Calculated properties

- SiF4 on bare C-type (bixbyite) Y2O3(111), not dissociated, surface concentration 0.52E14 cm-2: r²SCAN+rVV10 (remark: at best metastable, as a reacted form is lower in r2SCAN+rVV10) shortest bond length between an F atom of the adsorbate and an Y atom of the surface 2.28 Å, shortest bond length between an Si atom of the adsorbate and an O atom of the surface 1.66 Å, largest change in Si–F bond distance upon adsorption 0.196 Å